{"formula": "Bi2CuO4", "sg": "I4cm", "xc": "r2SCAN", "mean phonon frequency (Bi) [cm-1]": 111, "mean phonon frequency (Cu) [cm-1]": 228, "mean phonon frequency (O) [cm-1]": 406}
{"formula": "monoclinic Ba5Zn2(BO3)4F2", "sg": "C2/c", "case": "n-type conduction", "xc": "r2SCAN with spin–orbit coupling", "Seebeck coefficient at 900 K (doping 1e+18 per cm³) [μV/K]": -566, "Seebeck coefficient at 900 K (doping 1e+19 per cm³) [μV/K]": -369, "Seebeck coefficient at 900 K (doping 1e+20 per cm³) [μV/K]": -180}
{"formula": "orthorhombic Mg2GaPN4", "sg": "Pmn2_1", "xc": "r2SCAN", "strongest infrared line [cm-1]": 783, "strongest infrared line's intensity [km/mol]": 1414, "total infrared intensity [km/mol]": 7828, "highest polar longitudinal frequency [cm-1]": 1021}
{"formula": "hexagonal LiAsF6·3H2O", "sg": "P6_3mc", "case": "valence-band holes", "xc": "HSE06 with spin–orbit coupling", "highest power factor over relaxation time (300 K) [×10¹⁰ W/(m K² s)]": 11, "highest power factor over relaxation time (600 K) [×10¹⁰ W/(m K² s)]": 18, "highest power factor over relaxation time (900 K) [×10¹⁰ W/(m K² s)]": 27}
{"formula": "Sr7Sn(BO3)6", "sg": "R-3", "xc": "r2SCAN", "highest phonon frequency [cm-1]": 1375, "highest longitudinal phonon frequency at gamma [cm-1]": 1375, "mean phonon frequency [cm-1]": 466, "Debye temperature of the mean phonon frequency [K]": 893, "widest phonon gap [cm-1]": 216, "zero point energy [meV/atom]": 86.6}
{"formula": "orthorhombic AgRhGeS4", "sg": "Imma", "xc": "r2SCAN with spin–orbit coupling", "remark": "The undoped crystal's own electrons and holes change the coefficient by 10 μV/K or more up to 10¹⁹ per cm³ at 900 K, and the second set's often at heavier doping and lower temperature too. Those values hang on the gap, and on giving electrons and holes the same relaxation time. r2SCAN usually makes a gap too narrow. HSE06 gives these bands a gap of 1.52 eV", "undoped carriers of each sign (600 K) [per cm³]": 7.8e+15, "undoped carriers of each sign (900 K) [per cm³]": 5e+17}
{"formula": "rhombohedral Ca3SiO5", "sg": "R3m", "case": "holes", "xc": "HSE06 with spin–orbit coupling", "Seebeck coefficient at 600 K (doping 1e+18 per cm³) [μV/K]": 744, "Seebeck coefficient at 600 K (doping 1e+19 per cm³) [μV/K]": 545, "Seebeck coefficient at 600 K (doping 1e+20 per cm³) [μV/K]": 347, "Seebeck coefficient at 600 K (doping 1e+21 per cm³) [μV/K]": 154}
{"formula": "tetragonal ZrOTe", "sg": "P4/nmm", "xc": "r2SCAN with spin–orbit coupling", "remark": "The undoped crystal's own electrons and holes change the coefficient by 10 μV/K or more up to 10¹⁸ per cm³ at 600 K and up to 10¹⁹ at 900 K, and the second set's often at heavier doping and lower temperature too. Those values hang on the gap, and on giving electrons and holes the same relaxation time. r2SCAN usually makes a gap too narrow. HSE06 gives these bands a gap of 1.03 eV", "undoped Seebeck coefficient (a, 600 K) [μV/K]": 273, "undoped Seebeck coefficient (a, 900 K) [μV/K]": 223, "undoped Seebeck coefficient (c, 600 K) [μV/K]": 146, "undoped Seebeck coefficient (c, 900 K) [μV/K]": 152}